Computed values

According to PBEsol at r²SCAN's lattice, the Y-N pair (Y_Al–N_i) in wurtzite aluminum nitride (P63mc, No. 186) (charge 0, Cs symmetry) has a N-N bond distance at the defect site of 1.353 Å.